{"formula": "Hf₂WAl₃", "sg": "R-3m, No. 166", "xc": "PBEsol", "remark": "without LO-TO splitting", "top zone-centre optical mode [cm^-1]": 493}
{"formula": "MgHg₄Se₂Te₃", "sg": "I-4m2, No. 119", "xc": "PBEsol", "Hill-averaged shear modulus GH [GPa]": 12.62, "Young's modulus E in the Hill approximation [GPa]": 34.53, "elastic modulus C11 [GPa]": 67.33, "elastic modulus C12 [GPa]": 26.62, "elastic modulus C13 [GPa]": 38.27, "elastic modulus C33 [GPa]": 51.83}
{"formula": "CdV₂O₆", "sg": "C2/m, No. 12", "case": "constrained to the ZnV₂O₆ lattice", "xc": "DD-RSH-CAM", "calculated band gap [eV]": 5.4}
{"formula": "NbW₂MoC₄", "sg": "Cmm2, No. 35", "xc": "PET-OMat-S (machine-learned potential)", "formation energy from the elements [eV per atom]": -0.2}